Calculated properties

According to GGA-PBEsol, BaCaNb₂O₆ (space group P4/mmm, #123) has a density of 5.842 g/cm³, a mean distance to the nearest neighbour of 2.165 Å, a lattice constant a of 4.031 Å, a lattice constant c of 8.032 Å and a mean distance from the Ba site to its 12 nearest neighbours of 2.886 Å. At the rev-vdW-DF2 level, MgSnF₄ (space group Pmn2₁, #31) shows a density of 4.732 g/cm³, a mean distance to the nearest neighbour of 2.098 Å, a lattice constant a of 3.754 Å, a lattice constant b of 6.058 Å, a lattice constant c of 6.760 Å and a mean distance from the Sn site to its 4 nearest neighbours of 2.357 Å.